{"formula": "polar orthorhombic (Pca21) Hf₀.₂₅Zr₀.₇₅O₂ with La on 12.5% of the cation sites and compensating vacancies on 3.12% of the O sites", "case": "0 GPa, one Zr₂₁Hf₇La₄O₆₂ quasirandom supercell, spatially uniform +P to −P switching, cross-plane oxygen motion through Pbcm", "xc": "r2SCAN+rVV10", "remark": "this method missed its lab check; the polar phase is strongly distorted; includes an atom's hop to another site; real films switch at far lower fields", "E_c,int from the path's maximum slope, forward direction [MV/cm]": 15.8, "E_c (intrinsic, max. path slope, backward) [MV/cm]": 15.6}
{"formula": "CO adsorbed on Si-terminated Mo3Si(110) precovered with 17.0 O per nm²", "case": "1.35 nm² cell", "xc": "rev-vdW-DF2", "remark": "the surface itself rearranges; the layer rearranges into a lower form than its reference; the search may have missed a lower arrangement of the layer; may include a further rebuilding of the surface", "sum of net atomic Bader charges over the adsorbate [e]": -0.02, "adsorbate-induced work function change [eV]": -0.47, "harmonic ν_max of the adsorbate [cm^-1]": 2165}
{"formula": "NH₂NH* on Rh(111) at an EtCp precoverage of 1.9 nm⁻²", "case": "surface cell area 1.57 nm²", "xc": "rev-vdW-DF2", "remark": "this method missed its lab check on clean surfaces; the clean surface's cell may differ in width", "shift in adsorption energy vs. the clean surface (positive if weaker) [eV]": 0.52}
{"formula": "6-atom rhenium cluster on the (111) surface of silver", "case": "most stable flat-lying geometry", "xc": "r2SCAN+rVV10", "smallest Re-Re separation within the cluster [angstrom]": 2.25, "d_min(Ag_surf) [angstrom]": 2.74, "sum of the Bader charges of the cluster atoms [e]": 0.42, "net spin magnetization of the cluster by Hirshfeld partitioning [μ_B]": 4.2, "adhesion energy from a single-point free-cluster reference at the supported geometry (positive if bound) [eV]": 10.18}
{"formula": "Be_Ti in a-TiB₂", "case": "unweighted average over sites", "xc": "PBEsol on r2SCAN geometries", "remark": "not checked against measurements; a learned potential made the glass; some hops differ from the host atom's; some hops end in hardly any well; sites were chosen for an easy hop of the host's atom", "vacancy-assisted diffusion activation energy measured from the Ti self-diffusion value (difference of migration barriers, less the binding to the vacancy) [eV]": -1.43}
{"formula": "α-alumina", "sg": "R3̄c, No. 167", "case": "Hf–vacancy complex (Hf_Al–V_O), charge 0, spin 1/2, about C1 symmetry, nucleus: O with 4 Al at 1.84 to 1.98 Å, 3.15 Å from the atom with the most spin", "xc": "r2SCAN on HSE06 geometries", "remark": "in a test radical the isotropic part was over 25% off the all-electron value", "Fermi contact hyperfine coupling a_iso of ¹⁷O [MHz]": -26.0, "anisotropic ¹⁷O hyperfine coupling constant b (A∥ = a + 2b) [MHz]": -3.62}
{"formula": "β-gallium oxide", "case": "S substitutional on O, 3-coordinate O site, mean O–Ga bond length 1.91 Å, spin-only moments 0 μB (charge +2) and 1 μB (charge +1)", "xc": "DFT-HSE06", "remark": "a lower electronic state was found; one charge is never the lowest (negative U); one vibration describes it poorly; from an extrapolated curve; such barriers missed their lab check, and real ones can be far lower", "electron capture barrier E_b (classical, CCD, initial charge state q = +2) [eV]": 0.03, "Marcus electron-capture barrier, q = +2 [eV]": 0.02}
{"formula": "3C-silicon carbide", "case": "Mn substitutional on Si, 3C polytype, charge -1, spin 2, about Cs symmetry, nucleus: Si with 4 C at 1.86 to 1.90 Å, 3.07 Å from the atom with the most spin, mean of 4 alike, the higher in isotropic coupling's size of 2 such", "xc": "DFT-HSE06", "remark": "the isotropic part lacks core polarization", "²⁹Si A-tensor principal component of least magnitude [MHz]": -7.40, "intermediate-magnitude principal value of the ²⁹Si hyperfine tensor [MHz]": -7.79, "²⁹Si HF tensor principal value A_ii (largest in magnitude) [MHz]": -9.40}
{"formula": "O vacancy near the interface of SiO2 on Si3N4 (model 2)", "case": "z = 0.6 Å into a-SiO₂ (z = 0 at interface 1), bonding neighbors: 2 Si", "xc": "DFT-HSE06", "remark": "one site in one model; this method missed its lab check", "thermodynamic charge-state transition energy (0/-1) measured from the valence band top of amorphous SiO₂ [eV]": 6.15, "E_c − E(0/-1), amorphous SiO₂ [eV]": 1.32}
{"formula": "gaseous Se(SiMe3)Cl", "case": "name: chloro(trimethylsilyl)selenium", "xc": "G0W0@ωB97X-D3(BJ)//ωB97X-D3(BJ)", "binding energy of the occupied level numbered 1 from the HOMO, degenerate sets counted once [eV]": 8.8, "binding energy of the occupied level numbered 2 from the HOMO, degenerate sets counted once [eV]": 10.1, "binding energy of the occupied level numbered 3 from the HOMO, degenerate sets counted once [eV]": 11.4, "binding energy of the occupied level numbered 4 from the HOMO, degenerate sets counted once [eV]": 12.3, "binding energy of the occupied level numbered 5 from the HOMO, degenerate sets counted once [eV]": 13.2, "binding energy of the occupied level numbered 6 from the HOMO, degenerate sets counted once [eV]": 13.9}
{"formula": "TiSi", "sg": "Pnma", "case": "Cr on Si's site", "xc": "DFT-r2SCAN", "remark": "not checked against measurements", "defect formation energy of dissolved Cr, chemical potentials fixed by bulk Cr and bulk Si [eV]": 2.73}
{"formula": "diamond-cubic Ge", "sg": "Fd-3m", "case": "B on Ge's site next to interstitial Li, at the measured lattice, charge 0, C3v symmetry, local vibrational mode: the 4th highest of 4", "xc": "DFT-r2SCAN", "remark": "may depend on the cell's size and k-points", "harmonic isotope shift for ⁷Li → ⁶Li substitution at the defect Li site [cm^-1]": 22.3, "¹¹B→¹⁰B isotope shift of the harmonic frequency for the defect's B atom [cm^-1]": 0.4}
{"formula": "interstitial O near the a-SiO₂/a-InGaZnO₄ interface in structure model 2", "case": "amorphous InGaZnO₄ layer, 5.2 Å away from interface 2, bonded to 1 oxygen when the charge is +2, and to 1 silicon and 2 zinc when it is -2", "xc": "DFT-HSE06", "remark": "one site in one model; its depth differs with its charge; this method missed its lab check", "17O isotropic hyperfine interaction at the main spin-bearing atom, charge state +2 [MHz]": -44.1}
{"formula": "wurtzite AlN", "sg": "P63mc", "case": "Zn on Al's site next to Zn on Al's site, charge -1, spin 1/2, about Cs symmetry, nucleus: N with 3 Al at 1.85 to 1.87 Å and 1 Zn at 2.04 Å, 3.12 Å from the atom with the most spin", "xc": "DFT-HSE06", "smallest-magnitude principal value of the ¹⁴N hyperfine tensor [MHz]": 1.87, "intermediate-magnitude principal value of the ¹⁴N hyperfine tensor [MHz]": 1.92, "A(¹⁴N) principal value (largest in magnitude) [MHz]": 20.8, "core-polarization contribution to the ¹⁴N isotropic hyperfine coupling constant [MHz]": -6.25}
{"formula": "the reaction Al(acac)Cl2* → AlCl2* + acac* on Al-terminated NiAl(100)", "case": "acac: acetylacetonate", "xc": "r2SCAN+rVV10//rev-vdW-DF2", "remark": "this method puts whole depositions too far uphill; an adsorbate has partly split", "ΔE_r (each adsorbed species calculated separately) [eV]": 0.70}
{"formula": "hydrogen-passivated Si₀.₅Ge₀.₅(100)-2×1 surface with a single H bonded to every dimer atom", "case": "etch step (*Si)GeF3 + HF(g) + H2O(g) → *SiH + GeF4(g) + H2O(g) (HF breaking the last Ge-Si back bond, with H2O as the proton's relay; once the site has reacted with 2 HF), Ge site, reactant r(Ge-F) = 1.73, 1.75, 1.75 Å and r(Ge-Si) = 2.39 Å, rupture of the 2.39 Å bond, A_cell = 1.22 nm²", "xc": "HSE06-D3(BJ)//r2SCAN+rVV10", "remark": "not checked against measurements; may include the relief of strain in an etched pit; one random arrangement of the alloy", "relative energy of the separated products (separated reactants = 0) [eV]": 0.32, "energy of the adsorbed products relative to the separated reactants [eV]": -0.49, "energy to remove the two co-adsorbed product molecules to the gas phase [eV]": 0.81}